Within harmonic transition-state theory on r2SCAN+rVV10//rev-vdW-DF2, breakdown of SiH2(CH3)2 already adsorbed on nickel (111) into SiH2CH3* and CH3* (remark: the same calculation in rev-vdW-DF2 missed its lab check on barriers; the path may rise further; it probably has a faster way to split; only an estimate, as no saddle converged; further bonds break past the saddle) is found to have a lg(k_fwd/s⁻¹) at 200 °C of 11.4, a lg(k_fwd/s⁻¹) at 300 °C of 11.5, a lg(k_fwd/s⁻¹) at 400 °C of 11.6, a log₁₀(k_−1/s⁻¹), reverse step, per site with θ = 1 for each reacting adsorbate, T = 300 °C of -2.4 and a reactive sticking coefficient at 300 °C (log10) of -0.5.
the reaction Cu(dmap)2* → Cu(CH3N(CH3)CH2CH(CH2)O)(dmap)* + H* on Al-terminated θ-CuAl2(001) precovered with 16.4 H per nm² (1.83 nm² cell, dmap: 1-dimethylamino-2-propoxide) was studied in harmonic transition-state theory on rev-vdW-DF2 (remark: this method missed its lab check on clean surfaces' barriers; the surface itself rearranges; a bond is so stretched that an adsorbate may be little more than its pieces; the layer rearranges into a higher form than its reference, and a lower one may exist; an adsorbed state may be short-lived; it may split as it lands; the barrier may be far too high, as the path may not begin at the reactant's lowest pose; may include a further rebuilding of the surface; may be too fast, as any rise to the separated fragments isn't counted), where its lg(k_fwd/s⁻¹) at 200 °C equals -20.8, its lg(k_fwd/s⁻¹) at 300 °C equals -14.7 and its lg(k_fwd/s⁻¹) at 400 °C equals -10.5.
N2O* → NO* + N* on Mo(110) already carrying 4.5 × 10¹⁴ N(CH3)2/cm² (1.12 nm² cell) was studied in harmonic transition-state theory on r2SCAN+rVV10//rev-vdW-DF2 (remark: the same calculation in rev-vdW-DF2 missed its lab check on clean surfaces' barriers; an adsorbed state may be short-lived; it may split as it lands; the layer rearranges into a higher form than its reference, and a lower one may exist; no saddle, as the path falls straight to the products), where its lg(k_fwd/s⁻¹) at 200 °C equals 9.8, its lg(k_fwd/s⁻¹) at 300 °C equals 10.5 and its lg(k_fwd/s⁻¹) at 400 °C equals 11.1.
Within harmonic transition-state theory on r2SCAN+rVV10//rev-vdW-DF2, the elementary step SiH2I2* → SiHI2* + H* on the Co/Si-terminated CoSi(100) surface precovered by 1.3 iPr-amd nm⁻² (1.56 nm² cell, iPr-amd: N,N'-diisopropylacetamidinate) (remark: the same calculation in rev-vdW-DF2 missed its lab check on clean surfaces' barriers; the slab's lower magnetic state isn't used) is found to have a lg(k_fwd/s⁻¹) at 200 °C of 11.2, a lg(k_fwd/s⁻¹) at 300 °C of 11.6, a lg(k_fwd/s⁻¹) at 400 °C of 11.9 and a log10 of the probability of reaction per impinging gas molecule at 300 °C, provided the layer does not block it of 0.0.
Within harmonic transition-state theory on r2SCAN+rVV10//rev-vdW-DF2, the reaction Al(C2H5)(EtCp)* → Al(EtCp)* + C2H5* on Al-terminated Ni2Al3(10-11) (remark: the same calculation in rev-vdW-DF2 missed its lab check on barriers; an adsorbate's ring lies on the surface, and has nearly left its metal; the barrier may be too low, as DFT didn't follow the whole path; the barrier may be far too high, as the path may not begin at the reactant's lowest pose) is found to have a lg(k_fwd/s⁻¹) at 200 °C of 6.8, a lg(k_fwd/s⁻¹) at 300 °C of 8.0 and a lg(k_fwd/s⁻¹) at 400 °C of 8.8.
the elementary step CH3CH2OH* → CH3CH2O* + H* on F-covered Rh(111) with 9.9 preadsorbed F atoms per nm² (1.01 nm² cell) was studied in harmonic transition-state theory on optB88-vdW//rev-vdW-DF2 (remark: the same calculation in rev-vdW-DF2 missed its lab check on clean surfaces' barriers; the barrier may be too high, as the path starts above the reactants' lowest state), where its lg(k_fwd/s⁻¹) at 200 °C equals -7.2, its lg(k_fwd/s⁻¹) at 300 °C equals -3.5, its lg(k_fwd/s⁻¹) at 400 °C equals -1.0, its log₁₀(k_−1/s⁻¹), reverse step, per site with θ = 1 for each reacting adsorbate, T = 300 °C equals 3.0 and its log10 of the probability of reaction per impinging gas molecule at 300 °C, provided the layer does not block it equals -5.8.
Within harmonic transition-state theory on RPBE//rev-vdW-DF2, the reaction CH3CH2OH* → CH2CH2OH* + H* on Ir(111) precovered with 3.1 acac per nm² (1.61 nm² cell, acac: acetylacetonate) (remark: the layer has a lower arrangement that the search missed; the layer rearranges into a higher form than its reference, and a lower one may exist; the search may have missed a lower arrangement of the layer; the reactant is unbound in this method, so this means little) is found to have a lg(k_fwd/s⁻¹) at 200 °C of 0.0, a lg(k_fwd/s⁻¹) at 300 °C of 2.1 and a lg(k_fwd/s⁻¹) at 400 °C of 3.6.
the reaction Ti(N(CH3)2)3(Cp)* + H* → Ti(N(CH3)2)2(Cp)* + HN(CH3)2* on N/Ti-terminated TiN(100) was studied in harmonic transition-state theory on rev-vdW-DF2 (remark: this method missed its lab check on barriers), where its log10 k_fwd (s⁻¹ per site, unit coverages) at 200 °C equals -2.4, its log10 k_fwd (s⁻¹ per site, unit coverages) at 300 °C equals 0.4, its log10 k_fwd (s⁻¹ per site, unit coverages) at 400 °C equals 2.3 and its log₁₀(k_−1/s⁻¹), reverse step, per site with θ = 1 for each reacting adsorbate, T = 300 °C equals -16.7.